1. butanal adsorbed on amorphous SiO2 with 2.1 OSiMe3 and 2.1 OH per nm², coverage 0.69 per nm², intact: r2SCAN+rVV10 (remark: one small patch, and a learned potential made the glass; the surface is metastable, as it has a lower form; at best metastable, as a reacted form is lower in r2SCAN+rVV10) deformation energy of the surface 0.24 eV, ΔE_def of the adsorbate 0.04 eV, interaction energy (E_int) of the distorted fragments, adsorbate and surface -1.00 eV, nonlocal dispersion contribution to the adsorption energy -0.41 eV
2. BCl3 on the fully Si–OH terminated 4H-SiC(0001) surface, coverage 1.02 per nm², intact: r2SCAN+rVV10 (remark: an idealized termination) deformation energy of the surface 0.01 eV, ΔE_def of the adsorbate 0.00 eV, interaction energy (E_int) of the distorted fragments, adsorbate and surface -0.38 eV, nonlocal dispersion contribution to the adsorption energy -0.25 eV, ΔZPE of adsorption 0.01 eV, maximum adsorbate vibrational wavenumber (harmonic approximation) 945 cm-1
3. Ta(NtBu)(NEt2)3 adsorbed on β-Si3N4(0001) with 6.0 NH2 and 6.0 NH per nm², coverage 0.67 per nm², intact: r2SCAN+rVV10 deformation energy of the surface 0.02 eV, ΔE_def of the adsorbate 0.09 eV, interaction energy (E_int) of the distorted fragments, adsorbate and surface -1.05 eV, nonlocal dispersion contribution to the adsorption energy -0.78 eV
4. MoOCl4 adsorbed on Si(100)-(2×1) with one OH and one H per dimer, all OH on the same side of the row, coverage 0.85 per nm², intact: r2SCAN+rVV10 (remark: the gap nearly closes, so it's sensitive to the cell and method; at best metastable, as a reacted form is lower in r2SCAN+rVV10) deformation energy of the surface 0.24 eV, ΔE_def of the adsorbate 0.25 eV, interaction energy (E_int) of the distorted fragments, adsorbate and surface -1.82 eV, nonlocal dispersion contribution to the adsorption energy -0.46 eV, ΔZPE of adsorption 0.01 eV, maximum adsorbate vibrational wavenumber (harmonic approximation) 1046 cm-1